Simulation summary

1. CsKSe (space group P42/mmc), with the lattice vectors of CsRbSe: DFT (r2SCAN) (remark: without LO-TO splitting) maximum zone-center phonon frequency (no LO-TO splitting) 110 cm^-1
2. Al3GaS6 (space group P1): DFT (PBEsol) electron band mass 0.36 mₑ